First-principles data

Within hybrid DFT (HSE06), yttrium on the tantalum site in monoclinic indium orthotantalate (1 in every 4 substituted) (remark: doubtful: two programs disagree under PBEsol) is found to have a ΔE_sub of 4.71 eV. Yttrium on the tungsten site in D019 WCo₃ (1 in every 6 substituted) was studied in DFT (PBEsol), where its ΔE_sub equals 1.27 eV. Within DFT (PBEsol), Pt substituting for Cu (site 2 of 2) in Cu2ZnGeTe4 (I-4) (1 in 8) is found to have a ΔE_sub of 0.36 eV. Within PET-OMat-S (machine-learned potential), zinc on the mercury site in wurtz-stannite Cu₂HgSiS₄ (1 in every 4 substituted) is found to have a ΔE_sub of -1.23 eV. Within DFT (r2SCAN), aluminum on the magnesium site in MgCd₃Zn₂O₆ (R3, no. 146) (1 in every 4 substituted) is found to have a ΔE_sub of -1.16 eV. Within rMS-RPBEl, silver on the nickel site in VNi (P4/nmm, no. 129) (1 in every 16 substituted) (remark: doubtful: it includes the strain energy of another functional's geometry) is found to have a ΔE_sub of 1.53 eV. Vanadium on the titanium site in ZrTiPd₂Cu₂Al₂ (P-4m2, no. 115) (1 in every 4 substituted) was studied in PET-MAD-S 1.6 (machine-learned potential), where its ΔE_sub equals 1.25 eV. Iron on the iridium site in IrPt₂ (P-3m1, no. 164) (1 in every 9 substituted) was studied in DFT-LDA (remark: doubtful: it includes the strain energy of another functional's geometry), where its ΔE_sub equals -0.50 eV. Titanium on the zirconium site (next to 4 Hf, 4 Zn and 4 Zr) in HfZr₄Zn₃ (P4/mmm, no. 123) (1 in every 16 substituted) was studied in PET-OMAD-S (machine-learned potential), where its ΔE_sub equals 0.14 eV. Within hybrid DFT (HSE06), gallium on the zinc site (site 2 of 2) in CdHgZnTe₃ (P3m1, no. 156) (1 in every 8 substituted) (remark: doubtful: it includes the strain energy of another functional's geometry) is found to have a ΔE_sub of 1.08 eV. Calcium on the gadolinium site in Mg₃Gd (Fm-3m, no. 225) (1 in every 8 substituted) was studied in MS0 (remark: not the ground state; doubtful: it includes the strain energy of another functional's geometry), where its ΔE_sub equals -0.15 eV. Within DFT-LDA, phosphorus on the oxygen site (site 2 of 3) in sulfur(VI) oxide (P2₁/c, no. 14) (1 in every 24 substituted) (remark: doubtful: it includes the strain energy of another functional's geometry) is found to have a ΔE_sub of 5.44 eV. Manganese on the titanium site (6-fold site) in Ti₃Nb₃Si₄ (Amm2, no. 38) (1 in every 9 substituted) was studied in DFT (r2SCAN) (remark: doubtful), where its ΔE_sub equals 1.78 eV. Within DFT (r2SCAN), zirconium on the tantalum site (site 1 of 2) in Ta₄SnC₂As (P-6m2, no. 187) (1 in every 16 substituted) is found to have a ΔE_sub of -1.03 eV. Gold on the hafnium site (13-fold site) in Hf₃Te₂ (I4/mmm, no. 139) (1 in every 15 substituted) was studied in rVV10, where its ΔE_sub equals 0.51 eV. Cu substituting for Mg in Mg2AuZn3 (R-3m) (1 in 8) was studied in DFT (r2SCAN) (remark: doubtful), where its ΔE_sub equals 0.73 eV. Within DFT (r2SCAN), tantalum on the cobalt site in cubic Laves phase TiCo₂ (1 in every 16 substituted) is found to have a ΔE_sub of 0.38 eV. Within PET-OMAD-S (machine-learned potential), tantalum on the vanadium site in VIr₆Rh (P4/mmm, no. 123) (1 in every 4 substituted) is found to have a ΔE_sub of -0.45 eV. Within hybrid DFT (HSE06), lead on the arsenic site in luzonite Cu₃AsS₄ (1 in every 4 substituted) is found to have a ΔE_sub of 0.70 eV. Vanadium on the niobium site in Nb₃Ru (Pm-3n, no. 223) (1 in every 24 substituted) was studied in r2SCAN+SOC (remark: doubtful: it includes the strain energy of another functional's geometry), where its ΔE_sub equals 0.16 eV. Ni substituting for Cu in Y2Rh3Cu (R-3m) (1 in 4) was studied in DFT (r2SCAN), where its ΔE_sub equals -0.21 eV. Within DFT (PBEsol), Ag substituting for Ir in Ca4IrO6 (R-3c) (1 in 4) (remark: doubtful: the cell isn't fully relaxed) is found to have a ΔE_sub of 2.93 eV. Oxygen on the nitrogen site in Zr₃GeN (Cmcm, no. 63) (1 in every 6 substituted) was studied in DFT-LDA (remark: doubtful: it includes the strain energy of another functional's geometry), where its ΔE_sub equals -1.45 eV. Within DFT (r2SCAN), boron on the silicon site (site 2 of 4) in WSi₄C₅ (P3m1, no. 156) (1 in every 16 substituted) is found to have a ΔE_sub of 1.96 eV.